- monoclinic La₂CoSiGe in Cm, under uniaxial strain of -0.8% in the [100] direction: DFT (PBEsol) atomic volume 21.8 A^3/atom